DFT results

| formula | space group | system | functional | remark | result |
|---|---|---|---|---|---|
| Co/Si-terminated CoSi(100) with one Co atom 3.0 Å below the surface replaced by Pt | - | - | rev-vdW-DF2 | this method missed its lab check on pure metals | segregation energy (from the like site 4.3 Å deep, negative if this site is favored) -0.15 eV |
| tetragonal (P42/nmc) ZrO2 with Sr on 3.12% of the cation sites and compensating vacancies on 1.56% of the O sites | - | clamped to the polar phase's (111) plane at +1% biaxial strain, in its own lowest orientation, one quasi-random Zr31SrO63 cell | r2SCAN | not checked against measurements; the tetragonal cell has distorted in this method | calculated band gap (counting any defect levels) 4.48 eV |
| free-standing (111) slab of polar orthorhombic (Pca21) ZrO2 with 5 cation layers | - | polar axis along c, 4 HF adsorbed on each surface per 46 Å² cell | r2SCAN+rVV10 | not checked against measurements | effective coordination number in cation layer 1 (counted from the polarization's positive face) 6.5; effective coordination number in cation layer 2 (counted from the polarization's positive face) 6.6; effective coordination number in cation layer 3 (counted from the polarization's positive face) 6.6; effective coordination number in cation layer 4 (counted from the polarization's positive face) 6.5; effective coordination number in cation layer 5 (counted from the polarization's positive face) 6.5 |
| Al(C2H5)3* + TaCl5* → Al(C2H5)3Cl* + TaCl4* step on the (110) surface of Al3Ta with Al termination | - | - | harmonic transition-state theory on optB88-vdW//rev-vdW-DF2 | the same calculation in rev-vdW-DF2 missed its lab check on barriers; the program warned about an electronic state; close to its periodic image, so may depend on the cell's size; a lower path, on which other bonds change too, may exist; a much lower path may exist; no saddle was found on the path; further bonds break past the saddle | log10 of the forward rate constant in s⁻¹ (200 °C, per site at unit coverages) -3.0; log10 of the forward rate constant in s⁻¹ (300 °C, per site at unit coverages) -0.1; log10 of the forward rate constant in s⁻¹ (400 °C, per site at unit coverages) 2.0; log10 of the backward rate constant in s⁻¹ (300 °C, per site at unit coverages) -8.7 |
| free-standing (001) slab of tetragonal (P42/nmc) HfO2 with 2 cation layers | - | Miller indices referred to a 3.6 × 3.6 × 5.2 Å cell, 2 H2O adsorbed per 25 Å² surface cell on each side | r2SCAN+rVV10 | not checked against measurements; the film left that phase as it relaxed, and what it became depends on the search | excess energy per surface area (mean of both faces, relative to the crystal and free H2O at 0 K) -0.204 J/m²; energy relative to the bulk monoclinic (P21/c) phase and free H2O at 0 K -34.4 meV per cation |
| amorphous Si2N2O slab bearing NH2 (1.7 nm⁻²), OH (3.4 nm⁻²) and NH (3.4 nm⁻²) | - | reaction O-H* + SiH3Me → O-SiH2Me* + H2 (SiH3Me = methylsilane), 1.18 nm² periodic slab model | HSE06-D3(BJ)//r2SCAN+rVV10 | not checked against measurements; its edge-sharing tetrahedra may be unusually reactive; one patch of a glass that a learned potential made; the slab has a lower form | reaction energy (from the separated reactants to the separated products) -1.12 eV |
| InP | F-43m | [111] tensile test at a constant confining pressure of 4 GPa, other stresses relaxed, stress and strain measured from the hydrostatically compressed state | PBEsol | - | true tensile stress (at 15% tensile strain) 15.4 GPa |
| CH3C(ads) on Ru(10-15) | - | periodic surface cell of 1.35 square nanometres | rev-vdW-DF2 | a forced packing, past saturation | mean formation energy per adsorbate (12.6 per nm², against CH4(g) and H2(g)) 2.03 eV |
| free-standing (001) slab of polar orthorhombic (Pca21) HfO2 with 6 cation layers | - | polar axis ∥ c, per 1×2 cell (52 Å²): 2 adsorbed OH⁻ (+P face), 2 adsorbed H⁺ (−P face), 1 Zr_Hf (outermost cation layer, +P face) | r2SCAN on r2SCAN+rVV10 geometries | not checked against measurements | solution energy (taking up monoclinic ZrO2 and giving off monoclinic HfO2) -0.112 eV per Zr |
| LuNi2Ge2 | I4/mmm | averaged over orientations, single crystal with fully diffuse surfaces | RPBE + a Boltzmann size-effect model | not checked against measurements; its bulk resistivity comes from a calculation that missed its lab check | square-wire resistivity at 295 K (5 nm wide) 51.7 μΩ cm; square-wire resistivity at 295 K (10 nm wide) 39.5 μΩ cm; square-wire resistivity at 295 K (20 nm wide) 33.4 μΩ cm; square-wire resistivity at 295 K (50 nm wide) 29.9 μΩ cm |
| low-density amorphous InGaZnO4 (5.53 g/cm³) | - | O atom (neighbours Ga at 1.91 Å (which has 5 O), Zn at 1.92 Å (4 O), In at 2.13 Å (5 O)), no defects, quench #2 | HSE06 ΔSCF on r2SCAN geometries | not checked against measurements; a learned potential made the glass | core-level O 1s binding-energy shift (relative to its element's mean in the defect-free film) -0.60 eV |
| gaseous tetrakis(tert-butoxo)titanium (Ti(OtBu)4) | - | C atom (bonded to O and 3 C; one of 4 alike), isolated molecule | RPBE ΔSCF on r2SCAN+rVV10 geometries | - | core-level C 1s binding energy (from the vacuum level, calibrated to one measured line) 291.62 eV; core-level C 1s binding-energy shift (relative to C bonded to 4 H in gaseous CH4) 0.78 eV |
| gaseous (tert-butyl)tris(dimethylamido)tin (Sn(tBu)(NMe2)3) | - | N atom (bonded to 2 C and Sn; one of 3 alike), single molecule in vacuum | RPBE ΔSCF on r2SCAN+rVV10 geometries | - | core-level N 1s binding energy (from the vacuum level, calibrated to one measured line) 403.13 eV; core-level N 1s binding-energy shift (relative to N bonded to 3 H in gaseous NH3) -2.39 eV |
| Si(111), with one CH3 on each top Si atom | - | - | r2SCAN+rVV10 | a thin slab's edges, which may be those of its other face | valence band maximum relative to the vacuum level -3.96 eV; conduction band minimum relative to the vacuum level -2.73 eV |
| reaction Ta(HCl)N* → TaN* + HCl* on N-terminated ε-TaN(10-11) | - | - | harmonic transition-state theory on optB88-vdW//rev-vdW-DF2 | the same calculation in rev-vdW-DF2 missed its lab check on barriers; freeing the products takes more than this barrier; only an estimate, as no saddle converged; a reactant or product has no intact minimum | log10 of the forward rate constant in s⁻¹ (200 °C) 12.1; log10 of the forward rate constant in s⁻¹ (300 °C) 12.3; log10 of the forward rate constant in s⁻¹ (400 °C) 12.4 |
| MoCl4_ads on molybdenum (321) | - | - | rev-vdW-DF2 | this method missed its lab check; some starts fell apart, so it may be short-lived | adsorption energy (negative if bound) -5.97 eV; formation energy (against Mo(s), HCl(g) and H2(g)) -6.43 eV |